Q: What does a calculation of effective masses (r2SCAN on HSE06+D3's structure, without spin-orbit coupling) give for P1 Pt1 Sb1 in P2<sub>1</sub>3, no. 198?
A: The smallest principal effective mass of holes is 0.22 mₑ, the hole effective mass in the heaviest direction is 0.22 mₑ, the vertical energy spacing from the valence band edge to the next band below is 0.98 eV, the smallest splitting between the lowest and next conduction bands near the conduction band minimum is 0.00 eV, the minimum splitting between the top two valence bands near the VBM is 0.71 eV and the limited DOS mass of electrons calculated with r2SCAN is 3.70 mₑ.

Q: What does r2SCAN+rVV10 give for ordered BaBr<sub>0.5</sub>Cl<sub>1.5</sub> in Pn-3m, no. 224?
A: The V/N is 33.6 Å^3/atom.